First-principles data

compound, symmetry, theory, unscreened Drude plasma frequency ħω_p [eV], smallest eigenvalue of the unscreened plasma frequency tensor [eV], position of the lowest plasmon resonance [eV], solar absorptance of an opaque sample [%], visible light transmittance of a 10 nm film [%], width of the photon-energy range with hyperbolic dispersion [eV]
Ru4PdGa5, P4/mmm, r2SCAN, 5.72, 4.12, 19.55, 42, 37, 0.00